DFT results

crystal; symmetry; functional; result
BiTeCl; #156; r2SCAN shifted to the HSE06 gap with spin–orbit coupling; "refractive index at long wavelengths 3.28; electronic permittivity 10.8; refractive index at 589 nm 3.46; birefringence at long wavelengths 0.657; birefringence at 589 nm 0.420; onset of direct absorption at 1 per μm 1.01 eV"
CrRb2Se2; #72; r2SCAN+rVV10 shifted to the HSE06 gap; "refractive index at long wavelengths 2.01; electronic permittivity 4.06; refractive index at 589 nm 2.23; birefringence at long wavelengths 0.149; birefringence at 589 nm 0.201; onset of direct absorption at 1 per μm 2.19 eV"
CdOHBr; #186; r2SCAN+rVV10 shifted to the HSE06 gap; "refractive index at long wavelengths 1.95; electronic permittivity 3.79; refractive index at 589 nm 2.00; birefringence at long wavelengths 0.002; birefringence at 589 nm 0.009; Abbe number 24"
Cu2SrGeS4; #154; r2SCAN shifted to the HSE06 gap; "refractive index at long wavelengths 2.52; electronic permittivity 6.35; refractive index at 589 nm 2.74; birefringence at long wavelengths 0.010; birefringence at 589 nm 0.031; onset of direct absorption at 1 per μm 2.49 eV"